Simulation summary

With HSE, we obtain for the point defect Hg_Li (site 2 of 2) in rhombohedral Li4AgCl5 [R-3m] (1 in 12) (remark: doubtful) a net spin magnetization integrated over the cell of 0.500 μ_B and a largest on-site spin moment of 0.206 μ_B.
Calculations on monoclinic ZnSnO3 [C2/m] with GGA-PBE yield a volume of 14.2 A^3/atom.
Calculations on monoclinic ordered In0.75Ga0.25N(010) [Cm] (6.9 Å film) with HSEsol yield a computed bandgap of 1.58 eV.
With DFT-LDA, we obtain for ilmenite-type MgGeO3(0001) [R-3] (4.6 Å film) (remark: doubtful: it includes the strain energy of another functional's geometry) a specific surface energy of 1.34 J/m².
With DFT-LDA, we obtain for MoAl5 [P-1] a mean density of states in a window of roughly ±0.4 eV centred on E_F of 0.246 states/eV per atom.
With GGA-PBE, we obtain for cubic Ti2VPt [Fm-3m] a mean density of states in a window of roughly ±0.4 eV centred on E_F of 0.911 states/eV per atom, a DOS spin polarization near E_F of -38.75 % and a largest on-site spin moment of 0.899 μ_B.
Calculations on the (11-20) surface of LiNbO3-type LiOsO3 [R3c] (5.0 Å film) with SevenNet-0 (machine-learned potential) yield a specific surface energy of 0.90 J/m².
Calculations on PbFCl-type BaFI(100) (9.2 Å film) with HSE06@PBE yield an EA of 1.26 eV.
With mBJ, we obtain for the neutral point defect O_i in monoclinic MgCd2Hg3S6 [Cm] (36-atom cell) a computed max. energy gap near E_F of 1.369 eV and a computed occupied-unoccupied gap of 1.369 eV.
With GGA-PBEsol, we obtain for tetragonal HfTiNbN3(110) [I4mm] (8.7 Å film) a specific surface energy of 1.50 J/m².
Calculations on a sheet of GeBiSbTe4 [R3m] (2 layers) with r2SCAN+rVV10 (remark: doubtful) yield an IP of 4.14 eV.
With GGA-PBEsol, we obtain for tetragonal SiO2(100) [I4_1/amd] (5.3 Å film) an EA of 2.89 eV. Experimentally, SiO2 (amorphous) has an electron affinity of 0.9 eV (300 K, approximate).
Calculations on the (100) surface of In5P3As2 [Imm2] (4.3 Å film) with GGA-PBE yield a mean nearest-neighbour (NN) spacing of 2.538 Å, a film thickness (nucleus to nucleus) of 2.865 Å and a minimum interatomic distance of 2.508 Å.
With GGA-PBE, we obtain for the (010) surface of MnP-type PdGe [Pnma] (5.4 Å film) (remark: doubtful: it includes the strain energy of another functional's geometry) a specific surface energy of 1.06 J/m².
With r²SCAN, we obtain for orthorhombic HfWO4 [Cmmm] an a-axis length of 6.762 Å, a b-axis lattice constant of 6.932 Å and a c lattice constant of 3.051 Å.
With Stillinger-Weber (force field), we obtain for cubic ordered Cd0.75Hg0.25Te [P-43m] an energy relative to the composition-weighted average of CdTe and HgTe in their F-43m forms of 0.017 meV/atom.